a shorted capacitor of tetragonal (P4mm) PbTiO3 (001) between Ru-ended RuAl(001) electrodes, 17 cation planes thick, ending in PbO, CsCl-type RuAl strained to fit the film, abrupt single-domain model, at the interface that the polarization points toward / r2SCAN+rVV10 (remark: not checked against measurements; the electrode is strained by up to 8.0%) / areal density of contacts between lead in the film and ruthenium in the electrode: 6.6 per nm² / minimum distance between Pb in the film and Ru in the electrode: 2.67 Å / mean interfacial bond length between film Pb and electrode Ru: 2.67 Å